Formula, Symmetry, Case, Method, Volume [Å³/atom]
Sr4Sn3Si, Pmm2, -1.5% uniaxial strain along [001], DFT (PBEsol), 31.7
Sc2Ba2O5, P4/mmm, at a pressure of 20 GPa, PET-MAD-S 1.6 (machine-learned potential), 13.7
ZrAl2BaO6, P21/c, -, PET-OMat-S (machine-learned potential), 14.0
MoW3S8, Imm2, -, rev-vdW-DF2, 18.0